Computed values

harmonic phonons in HSE06 (as a correction to r2SCAN's) predicts that Zn2SnSiAs4 [#82] has an rms vibrational amplitude of tin along a single axis at 298 K with the HSE06 hybrid functional of 0.091 Å and a tin phonon band centre (HSE06 hybrid functional) of 141 cm⁻¹.